Crystal, Space group, Theory, Calculated Eg [eV]
Mg2ZnCd3Se4Te2, Cm, HSE06, 1.6